Computed values

| Compound | Case | Theory | Remark | Result |
|---|---|---|---|---|
| bare Mo(110) | reaction ZnEt2 → C4H9Zn* + H* (by C-H scission; ZnEt2 = diethylzinc) at a full inhibitor layer of butanethiol (bound by BuSH → C4H9S* + ½ H2; 5.9 per nm²), 1.54 nm² cell | r²SCAN+rVV10 | the inhibitors move aside, over an unknown barrier | Bader net atomic charge of the reacting Mo at the saddle point 0.36 e; Bader net atomic charge of the reacting C at the saddle point -0.50 e; Bader net atomic charge of the reacting H at the saddle point -0.22 e |
| amorphous MoO3 with 4.1 OH per nm² (a model of molybdenum's native oxide) | reaction C6H6N* + H2 → aniline + H* at a full inhibitor layer of aniline (bound by aniline + OH* → C6H6N* + H2O; 2.7 per nm²), 1.46 nm² cell | r²SCAN+rVV10 | a structure isn't fully relaxed; one patch of a glass that a learned potential made | Bader net atomic charge of the reacting Mo at the saddle point 2.62 e; Bader net atomic charge of the reacting N at the saddle point -1.20 e |